With HSE06 hybrid DFT, we obtain for a sheet of Hf2PtSe4Te2 (remark: doubtful) an electron affinity of 4.4 eV.
With DFT (PBEsol), we obtain for a (100)-oriented orthorhombic RbSr₂BiO₅ surface (Immm) (thickness t = 4.2 Å) an electron affinity of 2.9 eV.
With HSEsol, we obtain for a (010)-oriented orthorhombic dicopper tin trisulfide surface (Imm2) (thickness t = 17.1 Å) (remark: doubtful: this k-mesh is coarse for a metal) an electron affinity of 4.8 eV.
Calculations on a neutral vacant yttrium site in a sheet of YHBrI (36 atoms per supercell) with HISS (remark: doubtful) yield an electron affinity of 5.0 eV.
With HSE06+D3, we obtain for a sheet of ZnSbI (Cmcm) (1 layer) an electron affinity of 3.8 eV.
Calculations on a (112̄0)-oriented rhombohedral BaSrPBr surface (R3m) (thickness t = 9.0 Å) with r2SCAN meta-GGA yield an electron affinity of 1.7 eV.
With rev-vdW-DF2, we obtain for a sheet of NaCN4H3O (Pmma) (2 layers) an electron affinity of 2.2 eV.
With r2SCAN meta-GGA, we obtain for the (100) surface of Ca2Hf3O8 (C2/m) (15.7 Å film) (remark: doubtful: two programs disagree under PBEsol) an electron affinity of 0.4 eV.
With HSEsol, we obtain for a (110)-oriented orthorhombic YTaN₂O surface (Pmc2₁) (thickness t = 6.3 Å) an electron affinity of 3.6 eV.
With r2SCAN+rVV10, we obtain for a (112̄0)-oriented hexagonal FrPbCO₃F surface (P6̄m2) (thickness t = 8.1 Å) an electron affinity of 1.8 eV.
With vdW-DF-C09, we obtain for a (010)-oriented monoclinic YBiO₄ surface (C2/c) (thickness t = 5.5 Å) an electron affinity of 5.4 eV.
With HSE06@PBE, we obtain for a (010)-oriented monoclinic ordered Sn₀.₂Ge₀.₈Te surface (Cm) (thickness t = 4.2 Å) an electron affinity of 3.8 eV.
Calculations on a (010)-oriented monoclinic BeHg₅Te₆ surface (Cm) (thickness t = 13.5 Å) with HSE06 hybrid DFT yield an electron affinity of 4.1 eV.
Calculations on a (100)-oriented orthorhombic Ba₂MgAsSb surface (Cmc2₁) (thickness t = 7.1 Å) with r2SCAN meta-GGA yield an electron affinity of 2.9 eV.
Calculations on a (112̄0)-oriented rhombohedral LuTlS₂ surface (R3̄m) (thickness t = 3.9 Å) with DFT (PBEsol) yield an electron affinity of 3.2 eV.
Calculations on a (001)-oriented monoclinic BaAs₂P surface (C2/m) (thickness t = 13.5 Å) with SCAN+rVV10 yield an electron affinity of 3.3 eV.
With HSE06 hybrid DFT, we obtain for a (100)-oriented o-LuFeO₃ surface (thickness t = 5.5 Å) an electron affinity of 3.4 eV.
Calculations on a (100)-oriented orthorhombic ordered CdS₀.₅Se₀.₅ surface (Pmmn) (thickness t = 3.9 Å) with N12-SX (remark: doubtful: this k-mesh is coarse for a metal) yield an electron affinity of 3.8 eV.
Calculations on a (0001)-oriented hexagonal neptunium(III) iodide surface (P6₃/m) (thickness t = 9.1 Å) with r2SCAN meta-GGA (remark: not the ground state) yield an electron affinity of 4.4 eV.
Calculations on a (010)-oriented monoclinic CuInSTe surface (Cc) (thickness t = 4.1 Å) with HSE06 hybrid DFT yield an electron affinity of 3.4 eV.
Calculations on a neutral vacant selenium site in a sheet of Sb₂SSeTe (20 atoms per supercell) with HSE06 hybrid DFT yield an electron affinity of 4.2 eV.
With LDA+U, we obtain for a sheet of orthorhombic vanadium(IV) oxybromide (Immm) (number of layers: 3) an electron affinity of 6.2 eV.
With vdW-DF-cx, we obtain for a sheet of Pt4S3Se5 (Pm) (1 layer) (remark: doubtful) an electron affinity of 4.4 eV.
Calculations on the (11-20) surface of ZnBi2O6 (P-31m) (10.9 Å film) with HSE06 hybrid DFT yield an electron affinity of 6.9 eV.
With DFT (PBEsol), we obtain for a (101̄0)-oriented trigonal BaTiV₂O₈ surface (P3̄m1) (thickness t = 9.5 Å) an electron affinity of 5.0 eV.
Calculations on a neutral phosphorus-on-arsenic antisite defect in a sheet of AsP₅ (30 atoms per supercell) with DFT (PBEsol) (remark: doubtful) yield an electron affinity of 4.2 eV.
With PBEsol+D3(BJ), we obtain for the (100) surface of CaO2 (Pna21) (3.5 Å film) an electron affinity of 2.0 eV.
With r2SCAN meta-GGA, we obtain for a (001)-oriented cubic zirconium disulphide surface (Fd3̄m) (thickness t = 7.7 Å) an electron affinity of 5.1 eV.
Calculations on the (11-20) surface of InB2P2As (P3m1) (7.0 Å film) with DFT-LDA yield an electron affinity of 4.8 eV.
Calculations on a (111) film of K2VBr6 (about 12 Å thick (on the ordered crystal's own axes), with Cs for the outermost K) with HSE06 hybrid DFT (remark: doubtful) yield an electron affinity of 4.8 eV.
Calculations on a (010)-oriented orthorhombic Sc₃GaAlN₅ surface (Imm2) (thickness t = 6.6 Å) with DFT (PBEsol) yield an electron affinity of 3.3 eV.
With HISS+SOC, we obtain for the (001) surface of Rb2SbF5 (Cmcm) (13.6 Å film) an electron affinity of 1.3 eV.